Simulation summary

Calculations on CH₃CH₂CH₂CH₃* on Al-terminated Ni₂Al₃(101̄1) with rev-vdW-DF2 (remark: this method missed its lab check on binding energies) yield a harmonic free energy of adsorption at 10 Pa (200 °C) of 0.69 eV, a harmonic free energy of adsorption at 10 Pa (300 °C) of 0.91 eV and a harmonic free energy of adsorption at 10 Pa (400 °C) of 1.12 eV.